Simulation summary

crystal, space group, theory, remark, result
LiBaB9O15, R3c, r2SCAN, signs depend on the cell's orientation, nonlinear optical coefficient d31 0.04 pm/V; nonlinear optical coefficient d33 0.01 pm/V; nonlinear optical coefficient d22 -0.01 pm/V
orthorhombic AlMgNO, Pca21, r2SCAN, signs depend on the cell's orientation, nonlinear optical coefficient d33 2.94 pm/V; nonlinear optical coefficient d32 -0.53 pm/V; nonlinear optical coefficient d31 -0.28 pm/V
Ag4HfTe4, I-42m, r2SCAN, signs depend on the cell's orientation, nonlinear optical coefficient d14 18.8 pm/V
tetragonal BeMgP4Sn2, I-4, r2SCAN, signs depend on the cell's orientation, nonlinear optical coefficient d14 42.2 pm/V; nonlinear optical coefficient d31 19.5 pm/V
cubic As4Sn3, P-43m, r2SCAN, signs depend on the cell's orientation, nonlinear optical coefficient d14 281 pm/V
orthorhombic F3GaH3N, Aem2, r2SCAN, signs depend on the cell's orientation, nonlinear optical coefficient d32 0.38 pm/V; nonlinear optical coefficient d31 0.36 pm/V; nonlinear optical coefficient d33 0.34 pm/V
Ba3In4O9, R32, r2SCAN, signs depend on the cell's orientation, nonlinear optical coefficient d11 -0.42 pm/V
Tl2HgSnSe4, I-42m, r2SCAN, signs depend on the cell's orientation, nonlinear optical coefficient d14 -20.6 pm/V
cubic Cd4SeTe3, P-43m, r2SCAN, signs depend on the cell's orientation, nonlinear optical coefficient d14 -59.8 pm/V
orthorhombic La2O6W, P212121, r2SCAN, signs depend on the cell's orientation, nonlinear optical coefficient d14 0.08 pm/V
trigonal Mo2S6W, P3m1, r2SCAN, signs depend on the cell's orientation, nonlinear optical coefficient d22 -6.35 pm/V; nonlinear optical coefficient d31 0.78 pm/V; nonlinear optical coefficient d33 -0.05 pm/V
Sc2WO6, P321, r2SCAN, signs depend on the cell's orientation, nonlinear optical coefficient d11 -1.19 pm/V
CoPS, Pca21, r2SCAN, signs depend on the cell's orientation, nonlinear optical coefficient d33 45.1 pm/V; nonlinear optical coefficient d32 -21.3 pm/V; nonlinear optical coefficient d31 -17.0 pm/V
cubic CdS4Zn3, P-43m, r2SCAN, signs depend on the cell's orientation, nonlinear optical coefficient d14 11.2 pm/V
orthorhombic C2H6N4O4PRb, Fdd2, r2SCAN, signs depend on the cell's orientation, nonlinear optical coefficient d32 -1.07 pm/V; nonlinear optical coefficient d31 0.84 pm/V; nonlinear optical coefficient d33 0.04 pm/V
orthorhombic F2NP, Cmc21, r2SCAN, signs depend on the cell's orientation, nonlinear optical coefficient d33 2.15 pm/V; nonlinear optical coefficient d32 -0.70 pm/V; nonlinear optical coefficient d31 -0.22 pm/V
3R-zirconium dichloride, -, r2SCAN, signs depend on the cell's orientation, nonlinear optical coefficient d22 -189 pm/V; nonlinear optical coefficient d33 -3.38 pm/V; nonlinear optical coefficient d31 -2.97 pm/V
orthorhombic Ca5F22Zr3, P21212, r2SCAN, signs depend on the cell's orientation, nonlinear optical coefficient d14 0.01 pm/V
ZnInAlTe3Se, P1, r2SCAN, signs depend on the cell's orientation, nonlinear optical coefficient d13 -2.42 pm/V; nonlinear optical coefficient d11 -1.66 pm/V; nonlinear optical coefficient d33 -1.66 pm/V; nonlinear optical coefficient d16 -0.97 pm/V
tetragonal B2Ca2GeO7, P-421m, r2SCAN, signs depend on the cell's orientation, nonlinear optical coefficient d14 0.03 pm/V
orthorhombic Ag2BaHfSe4, I222, r2SCAN, signs depend on the cell's orientation, nonlinear optical coefficient d14 16.1 pm/V
triclinic In2STe3Zn, P1, r2SCAN, signs depend on the cell's orientation, nonlinear optical coefficient d14 74.3 pm/V; nonlinear optical coefficient d12 13.1 pm/V; nonlinear optical coefficient d31 -12.5 pm/V; nonlinear optical coefficient d32 -10.1 pm/V; nonlinear optical coefficient d23 9.02 pm/V; nonlinear optical coefficient d11 -8.06 pm/V
tetragonal Cu2S4ZnZr, I-42m, r2SCAN, signs depend on the cell's orientation, nonlinear optical coefficient d14 38.5 pm/V
trigonal CaF6SnZn, P312, r2SCAN, signs depend on the cell's orientation, nonlinear optical coefficient d22 -0.31 pm/V
Zn(N3)2, C2, r2SCAN, signs depend on the cell's orientation, nonlinear optical coefficient d22 1.45 pm/V; nonlinear optical coefficient d16 -1.15 pm/V; nonlinear optical coefficient d23 0.11 pm/V; nonlinear optical coefficient d14 -0.03 pm/V
Ca2ZnAsP, Cmc21, r2SCAN, signs depend on the cell's orientation, nonlinear optical coefficient d33 -20.4 pm/V; nonlinear optical coefficient d32 -6.60 pm/V; nonlinear optical coefficient d31 2.68 pm/V
monoclinic AlGaSe3, Cc, r2SCAN, signs depend on the cell's orientation, nonlinear optical coefficient d33 -55.4 pm/V; nonlinear optical coefficient d11 30.8 pm/V; nonlinear optical coefficient d12 -23.1 pm/V; nonlinear optical coefficient d32 16.8 pm/V; nonlinear optical coefficient d31 13.4 pm/V; nonlinear optical coefficient d13 1.09 pm/V
cubic AlAs8Ga7, F-43m, r2SCAN, signs depend on the cell's orientation, nonlinear optical coefficient d14 -94.7 pm/V
chalcopyrite copper aluminum disulfide, -, r2SCAN, signs depend on the cell's orientation, nonlinear optical coefficient d14 -5.45 pm/V
monoclinic CdTe3Zn2, Cc, r2SCAN, signs depend on the cell's orientation, nonlinear optical coefficient d33 66.6 pm/V; nonlinear optical coefficient d11 -48.8 pm/V; nonlinear optical coefficient d12 48.2 pm/V; nonlinear optical coefficient d32 -34.1 pm/V; nonlinear optical coefficient d31 -33.7 pm/V; nonlinear optical coefficient d13 0.66 pm/V
monoclinic Ba2KO15P5, Pc, r2SCAN, signs depend on the cell's orientation, nonlinear optical coefficient d33 -0.70 pm/V; nonlinear optical coefficient d11 0.40 pm/V; nonlinear optical coefficient d31 0.29 pm/V; nonlinear optical coefficient d12 -0.23 pm/V; nonlinear optical coefficient d32 0.22 pm/V; nonlinear optical coefficient d13 -0.10 pm/V
Ca4TbO(BO3)3, Cm, r2SCAN, signs depend on the cell's orientation, nonlinear optical coefficient d12 1.80 pm/V; nonlinear optical coefficient d32 1.17 pm/V; nonlinear optical coefficient d13 -0.96 pm/V; nonlinear optical coefficient d33 -0.70 pm/V; nonlinear optical coefficient d11 -0.59 pm/V; nonlinear optical coefficient d31 -0.54 pm/V